First-principles data

cubic RhSr2H6 (space group Fm-3m) / DFT (r2SCAN) / mass per unit volume: 4.31 g cm⁻³ / energy above the convex hull of competing phases: -12 meV/atom / atomisation energy per atom: 3.21 eV atom⁻¹ / density of states at the Fermi energy: 0.15 per eV per atom
trigonal Co10Fe2NaCs2As36 (space group P-3) / DFT (r2SCAN) / mass per unit volume: 7.06 g cm⁻³ / energy above the convex hull of competing phases: 74 meV/atom / atomisation energy per atom: 3.43 eV atom⁻¹ / density of states at the Fermi energy: 0.23 per eV per atom
trigonal Se3O4 (space group P3121) / DFT (r2SCAN) / mass per unit volume: 3.59 g cm⁻³ / energy above the convex hull of competing phases: 83 meV/atom / atomisation energy per atom: 3.23 eV atom⁻¹
triclinic Zn14BeMnGe16As24P8 (space group P1) / DFT (r2SCAN) / mass per unit volume: 5.00 g cm⁻³ / energy above the convex hull of competing phases: 14 meV/atom / atomisation energy per atom: 3.14 eV atom⁻¹ / density of states at the Fermi energy: 0.00 per eV per atom
hexagonal PbK2Si3O9 (space group P63/m) / DFT (r2SCAN) / mass per unit volume: 3.99 g cm⁻³ / energy above the convex hull of competing phases: 16 meV/atom / atomisation energy per atom: 5.42 eV atom⁻¹
hexagonal WSi2, spin polarization neglected / DFT (r2SCAN) / mass per unit volume: 9.96 g cm⁻³ / atomisation energy per atom: 6.01 eV atom⁻¹ [lab value: WSi2 (CrSi2 type (C40), P6222): density = 10.12 g/cm³ (X-ray density)]
cubic Ir15Ti (space group Im-3m), spin polarization neglected / DFT (r2SCAN) / mass per unit volume: 21.37 g cm⁻³ / atomisation energy per atom: 7.13 eV atom⁻¹ / density of states at the Fermi energy: 0.833 per eV per atom
Hf26N35 (space group C2/m) / DFT (r2SCAN) / mass per unit volume: 10.74 g cm⁻³ / energy above the convex hull of competing phases: 43 meV/atom / atomisation energy per atom: 7.28 eV atom⁻¹ / density of states at the Fermi energy: 0.04 per eV per atom
rhombohedral La2GeTe (space group R-3m) / hybrid DFT (HSE06) / mass per unit volume: 6.06 g cm⁻³ / energy above the convex hull of competing phases: -7 meV/atom
trigonal Zn2Mg5As2Te4 (space group P-3m1) / r2SCAN+rVV10 / mass per unit volume: 5.04 g cm⁻³ / atomisation energy per atom: 2.98 eV atom⁻¹
K3ScBr6 (space group C2/c) / r2SCAN+rVV10 / mass per unit volume: 3.15 g cm⁻³ / energy above the convex hull of competing phases: 23 meV/atom / atomisation energy per atom: 3.56 eV atom⁻¹
ZrCuSiAs-type LaZnAsO (space group P4/nmm) / DFT (r2SCAN) / mass per unit volume: 6.44 g cm⁻³ / energy above the convex hull of competing phases: -132 meV/atom / atomisation energy per atom: 4.86 eV atom⁻¹